[Ce(H$_{2}$PO$_{4}$)(OH)(H$_{2}$O)$_{6}$]²⁺ complex in water, dodecahedral, singlet, ligand bound by 1 phosphoryl O, protonated at phosphoryl O ×2; ligand, in any protonation state: phosphate
functional: B3LYP-D4/C-PCM with 12 explicit outer waters
average Ce–O(phosphoryl) bond length: 2.279 angstrom
average Ce–O(hydroxide) bond length: 2.081 angstrom
average Ce–OH₂ bond length: 2.515 angstrom
H-bond count with outer waters (solute as donor): 12
number of hydrogen bonds donated to the solute by outer-shell water molecules: 4